Simulation summary

## dissociation of adsorbed RhCl3 into adsorbed RhCl2 and Cl on Rh(111)
r²SCAN+rVV10//rev-vdW-DF2 results
remark: this method puts whole depositions too far uphill; the slab's lower magnetic state isn't used
reaction energy (each species adsorbed separately): -0.42 eV

## monoclinic HfO2, Ni replacing Hf (Ni(Hf)), overall spin moment 1 μB when the defect charge is -1, 2 μB when it is -2
hybrid DFT (HSE06) results
remark: the spin is unsure; the host also self-traps holes; from an extrapolated curve; such barriers missed their lab check, and real ones can be far lower
classical capture barrier from the configuration-coordinate curves (hole capture at charge -2): 0.05 eV

## AlN(10-10) with adsorbed NH2 (one per top Al) and H (one per top N), reaction N-H* + N-AlMeCl* → (N)2AlCl* + CH4 (later ligand exchange; following N-H* + AlMe2Cl → N-AlMeCl* + CH4; the grafted Al is bonded to one N and one NH2 of the surface), 0.93 nm² surface cell
ωB97M-V//r²SCAN+rVV10 results
remark: r2SCAN+rVV10 missed its lab check on barriers; may be largely strain
activation barrier: 1.85 eV
reverse barrier (from the adsorbed products): 1.33 eV

## bare C54-TiSi2(001), reaction MoCl5 → MoCl4* + Cl* at a full inhibitor layer of trimethoxy(propyl)silane (bound by Si(nPr)(OMe)3 → SiC5H13O2* + CH3O*; 1.3 per nm²), 1.57 nm² cell
rev-vdW-DF2//r²SCAN+rVV10 results
remark: not checked against measurements; an unconfirmed saddle; its electronic state is in doubt; other bonds change too; the inhibitors move aside, over an unknown barrier; the slab has a lower form
activation barrier (from the adsorbed state): 0.06 eV

## Ni-doped tetragonal (P42/nmc) ZrO2 with Ni on 3.12% of cation sites and compensating vacancies on 1.56% of O sites, fully relaxed, single Zr31NiO63 SQS
r²SCAN+rVV10 results
density: 6.050 g/cm³
effective polar phonon frequency: 213 cm-1

## amorphous In-Ga-Zn oxide (In:Ga:Zn = 5:1:3), O atom (bonded to 1 In and 2 Ga; 2.63 Å from the defect) at interstitial H (charge -1; as H on metal; nearest metals Zn at 1.7 Å, Ga at 1.7 Å, Zn at 2.8 Å, Zn at 2.9 Å and Ga at 3.1 Å)
LAK on r²SCAN geometries results
remark: such values missed their lab check; a learned potential made the glass; usually not the lowest form at this charge; includes a lasting rearrangement of the glass
quadrupole coupling C_Q of ¹⁷O: 4.37 MHz

## Mo(110), with half a layer of O in threefold hollows (2×1), C atom (in C6H6, which has no bond to the surface; bonded to H and 2 C; one of 6 alike) of reacted Mo(C6H6)2 (split into C6H6Mo (on Mo and O) and C6H6 (with no bond to the surface)), coverage 0.89 per nm²
r²SCAN on r²SCAN+rVV10 geometries results
remark: other products may be lower; a charge-transfer final state, so the main line may lie higher
Bader charge of C (with the core hole, counting its charge): -1.26 e
adsorbate's gain of Bader electrons with the core hole (which overstates the charge transfer): 0.62

## ZnF2 bulk in P42/mnm, etch reaction ZnF2(s) + CO(g) → ZnF2(CO)(g)
r²SCAN+rVV10 results
overall reaction energy per atom removed: 2.57 eV

## aqueous HF/acetic acid etch step that breaks the Si-O bond of the SiO2 model cluster SiF3-OSiH3, 3 more waters included explicitly, 1 mol dm⁻³ etchant with its components already associated, proceeds associatively
r²SCAN-D4/SMD//B3LYP-D4 results
remark: this method missed its lab check
Gibbs energy of the product complex relative to the separated reactants (25 °C): -0.7 kJ/mol

## the gas-phase ion-pair formation e⁻ + SiMe(CF3) → SiMe⁺ + CF3⁻ + e⁻
PBE0-D3(BJ)//ωB97X-D3(BJ) results
remark: not checked against measurements
thermochemical threshold energy at 0 K: 8.54 eV

## α-cristobalite SiO2(101) with 4.9 single silanols per nm², etch step (*O)3Ge(OH) + HF(g) → (*O)3GeF + H2O(g) (HF replacing OH; Ge in place of the reacting Si atom), 1.63 nm² cell
HSE06-D3(BJ)//r²SCAN+rVV10 results
lowest unoccupied level of the slab (after the step, with any gaseous product gone, relative to vacuum): -1.67 eV

## gas-phase reaction Pb(NMe2)4 → Pb(NMe2)3 + NMe2
PBE0-D3(BJ) results
Pb-N distance to the leaving ligand in the reactant: 2.138 Å
total Wiberg-Mayer bond order to the leaving ligand: 0.75
relaxed force constant of the bond that breaks: 191 N/m
Bader charge on the leaving ligand in the reactant: -0.43 e
electronic dissociation energy to unrelaxed fragments: 166 kJ/mol